First-principles data

When the reaction CoCp(CO)2 → Co(CO)2* + C5H5* (CoCp(CO)2 = dicarbonyl(cyclopentadienyl)cobalt) on amorphous Al₂O₃ with 7.2 OH per 100 Å² of surface (in-plane cell area 1.11 nm²) is calculated with r2SCAN+rVV10 (remark: this method missed its lab check on barriers; a higher saddle may lie on the way; one patch of a glass that a learned potential made; other bonds change too; the saddle covers only part of the step; the slab has a lower form), the transition-state energy (relative to the separated reactants) is 1.30 eV.
When the reaction N-[C4H8O]* + HfI4 → N-HfI3* + [C4H8O]I* at a full inhibitor layer of butanal (bound by butanal → C4H8O*; 0.9 per nm²) on a-Si₃N₄ with 4.3 NH₂/nm² and 4.3 NH/nm² (in-plane cell area 1.16 nm²) is calculated with rev-vdW-DF2//r2SCAN+rVV10 (remark: not checked against measurements; an unconfirmed saddle; its edge-sharing tetrahedra may be unusually reactive; one patch of a glass that a learned potential made; the slab has a lower form), the transition-state energy (relative to the separated reactants) is -0.47 eV and the activation barrier (from the adsorbed state) is 1.02 eV.
When the reaction [C4H12NSi]* + Mo(PhEt)2 → [C4H12NSi]Mo(PhEt)* + PhEt (Mo(PhEt)2 = bis(ethylbenzene)molybdenum) at a full inhibitor layer of bis(dimethylamino)dimethylsilane (bound by SiMe2(NMe2)2 + H* → SiC4H12N* + C2H7N; 2.1 per nm²) on amorphous SiO2 with 4.1 OH per nm² (1.45 nm² cell) is calculated with ωB97M-V//r2SCAN+rVV10 (remark: not checked against measurements; from a constrained structure, not a true saddle; one patch of a glass that a learned potential made; the slab has a lower form), the transition-state energy (relative to the separated reactants) is 1.13 eV and the activation barrier (from the adsorbed state) is 2.14 eV.
When the reaction HfCpCl3 → HfCl3* + C5H5* (HfCpCl3 = trichloro(cyclopentadienyl)hafnium) at a full inhibitor layer of acetylacetone (enol) (bound by Hacac → C5H7O2* + ½ H2; 2.7 per nm²) on bare copper(111) (in-plane cell area 1.48 nm²) is calculated with optB88-vdW//r2SCAN+rVV10 (remark: not checked against measurements; from a constrained structure, not a true saddle; the inhibitors move aside, over an unknown barrier), the transition-state energy (relative to the separated reactants) is 0.16 eV, the activation barrier (from the adsorbed state) is 0.97 eV and the shift of the transition-state energy by the inhibitor (inhibited less uninhibited surface, each at its best site) is -0.02 eV.
When the reaction O-H* + HfCp2Me2 → O-Hf(C5H5)2Me* + CH4 (HfCp2Me2 = bis(cyclopentadienyl)dimethylhafnium) at a full inhibitor layer of acetylacetone (enol) (bound by Hacac + OH* → C5H7O2* + H2O; 3.3 per nm²), less one molecule per cell, on amorphous HfO₂ with 6.7 OH per 100 Å² of surface (in-plane cell area 1.19 nm²) is calculated with HSE06-D3(BJ)//r2SCAN+rVV10 (remark: not checked against measurements; a higher saddle may lie on the way; a spectator ligand has slipped on or left its metal; an unconfirmed saddle; one patch of a glass that a learned potential made), the transition-state energy (relative to the separated reactants) is 1.73 eV, the activation barrier (from the adsorbed state) is 2.42 eV and the shift of the transition-state energy by the inhibitor (inhibited less uninhibited surface, each at its best site) is 2.21 eV.
When the reaction Ru(dmbd)(CO)3 → Ru(dmbd)(CO)2* + CO* (Ru(dmbd)(CO)3 = tricarbonyl(2,3-dimethylbutadiene)ruthenium) at a full inhibitor layer of 3-hexyne (bound by hexyne → C6H9* + ½ H2; 2.8 per nm²) on bare TiN(100) (1.78 nm² cell) is calculated with optB88-vdW//r2SCAN+rVV10 (remark: not checked against measurements; an unconfirmed saddle), the transition-state energy (relative to the separated reactants) is 1.50 eV and the shift of the transition-state energy by the inhibitor (inhibited less uninhibited surface, each at its best site) is 2.34 eV.
When the reaction O-H* + Ru(EtCp)2 → O-Ru(EtCp)* + EtCpH (Ru(EtCp)2 = bis(ethylcyclopentadienyl)ruthenium) on amorphous InGaZnO₄ with 6.9 OH per 100 Å² of surface (in-plane cell area 1.16 nm²) is calculated with rev-vdW-DF2//r2SCAN+rVV10 (remark: r2SCAN+rVV10 missed its lab check on barriers; one patch of a glass that a learned potential made; the slab has a lower form), the transition-state energy (relative to the separated reactants) is 0.71 eV.
When the reaction [C5H7O2]* + Ru(tmm)(CO)3 → [C5H7O2]Ru(tmm)(CO)2* + CO (Ru(tmm)(CO)3 = tricarbonyl(trimethylenemethane)ruthenium) at a full inhibitor layer of acetylacetone (enol) (bound by Hacac → C5H7O2* + ½ H2; 2.5 per nm²) on bare ruthenium(0001) (in-plane cell area 1.57 nm²) is calculated with rev-vdW-DF2//r2SCAN+rVV10 (remark: not checked against measurements), the transition-state energy (relative to the separated reactants) is 1.18 eV, the activation barrier (from the adsorbed state) is 1.66 eV, the reaction energy (from the separated reactants to the adsorbed products) is 0.96 eV and the reaction energy (from the separated reactants to the separated products) is 1.15 eV.